Calculated properties

| Crystal | Space group | System | Theory | Remark | ΔH relative to Pm-3m [meV per atom] |
|---|---|---|---|---|---|
| rhombohedral BaTiO3 | R3m | at 4 GPa | DFT (PBEsol) | doubtful: it includes the strain energy of another functional's geometry | 1.10 |
| tetragonal SrSnO3 | I4/mcm | at 2.5 GPa | rigid-ion Morse (force field) | - | -5.04 |
| LaAlO3 (LAO) | Imma | at 9 GPa | DFT (PBE) | doubtful: it includes the strain energy of another functional's geometry | -1.67 |
| cubic lead hafnate | - | structure relaxed from Pmmm at 4 GPa | PBEsol0 | doubtful: it includes the strain energy of another functional's geometry | 0.01 |
| Te (tellurium) | P3121 | at 4 GPa | AM05 | doubtful | -15.14 |
| CsHgBr3 | I4/mcm | at 0.5 GPa | PET-OMat-S (machine-learned potential) | - | -0.75 |
| NaTaO3 (sodium tantalate) | P4/mbm | at 8 GPa | WC | doubtful: it includes the strain energy of another functional's geometry | -34.01 |
| SrZrO3 (SZO) | P4mm | at 5 GPa | r²SCANh | doubtful: it includes the strain energy of another functional's geometry | 0.33 |
| cubic perovskite barium zirconate | - | P = 8 GPa, initial space group R3m | WC | - | 0.00 |